DFT results

According to DFT-PBEsol, MnFe3Ni12 [P4/mmm] has an elastic constant C13 of 176.5 GPa, an elastic constant C33 of 317.4 GPa, an elastic constant C44 of 153.5 GPa, a largest spin moment on one atom of 3.208 μB, a Poisson's ratio (Hill average) of 0.284 and a longitudinal speed of sound in a polycrystal of 6.404 km/s.